First-principles data

According to PBEsol, the (110) surface plane of Y5ScAl4 in P4/mmm, No. 123 (10.1 Å film) has a density of states N(E) averaged over approximately EF ± 0.2 eV of 0.961 states/eV per atom.
According to SCAN, the point defect H_i⁰ in SnSi13 in I-4m2, No. 119 (28-atom cell, Sn-rich) (remark: doubtful: it includes the strain energy of another functional's geometry) has an E_f of 1.49 eV.
At the PBEsol level, the point defect Si_Ni⁰ (site 1 of 2) in CoNi3Si8 in Fmmm, No. 69 (24-atom cell, from the pure elements) shows an E_f of 3.42 eV.
According to r2SCAN, the (11-20) surface plane of scandium monoselenide (ScSe) in P63/mmc, No. 194 (3.7 Å film) has a density of states N(E) averaged over approximately EF ± 0.4 eV of 0.669 states/eV per atom.
According to BEEF-vdW, the (10-10) surface plane of CaAgBi in P63mc, No. 186 (4.2 Å film) (remark: doubtful: it includes the strain energy of another functional's geometry) has a surface energy of 0.61 J/m^2.
At the LDA level, the (110) surface plane of InAl5 in P4/mmm, No. 123 (10.4 Å film) (remark: doubtful: it includes the strain energy of another functional's geometry) shows a surface energy of 0.88 J/m^2.
According to PBEsol, the point defect Cs_Ba in Ba4Sb3 in I-43d, No. 220 (1 in 16) has a density of states N(E) averaged over approximately EF ± 0.4 eV of 0.937 states/eV per atom.
At the r2SCAN+rVV10 level, a neutral B interstitial in FePd3 in P63/mmc (24-atom cell) shows a density of states N(E) averaged over approximately EF ± 0.4 eV of 0.618 states/eV per atom, a spin polarization near EF of -54.32 %, a net spin magnetisation per cell of 25.75 μ_B and a largest on-site spin moment of 3.586 μ_B.
At the PBEsol level, the point defect V_Al⁰ (site 4 of 4) in NbMoAg2Al4 in Pmm2, No. 25 (32-atom cell, from the pure elements) shows an E_f of 2.97 eV.
According to SCAN+rVV10, the point defect I_Se (next to 6 Bi) in Bi5SbSe2Te7 in P1, No. 1 (1 in 4) (remark: doubtful) has an energy of substitution of 0.31 eV.
At the HSE06 level, the (100) surface plane of K2CuVSe4 in Fddd, No. 70 (5.5 Å film) shows a largest on-site spin moment of 2.030 μ_B.
At the r2SCAN+D3(BJ) level, LiZnCl3 in C2/m, No. 12 shows a calculated band gap of 5.05 eV.